* XeF2 adsorbed on hydroxylated α-quartz SiO2(0001) with 9.7 geminal OH groups per nm², molecularly adsorbed at 0.70 per nm²: r2SCAN+rVV10 (remark: this method missed its lab check) adsorption energy, negative when adsorption is favourable -0.38 eV